crystal	space group	theory	remark	energy of mixing from LiTlSSe and LiScSSe in the Cc structure [meV/atom]
Li2ScTlS2Se2	P1, No. 1	LDA	doubtful: it includes the strain energy of another functional's geometry	8.660